Na2SnTe3 in Cmc21 by HSE06 → theoretical band gap 1.78 eV
Y2Pt4PbGa in P-31m, No. 162 by r2SCAN → density of states N(E) averaged over approximately E$_F$ ± 0.4 eV 0.452 states/eV per atom, configurational energy (P-3m1 ordering taken as zero) -19.50 meV per atom
tetragonal CsNa$_2$O$_4$V in I-42m, no. 121 by PET-MAD-S 1.6 (machine-learned potential) → modulus of rigidity (Hill average) 18.48 GPa, E$_{Hill}$ 48.89 GPa, C$_{11}$ 86.50 GPa, C$_{12}$ 36.38 GPa, C$_{13}$ 27.38 GPa, C$_{33}$ 65.08 GPa
tetragonal Li$_3$S$_4$Sb in I4/mmm, no. 139 by mBEEF → theoretical band gap 0.00 eV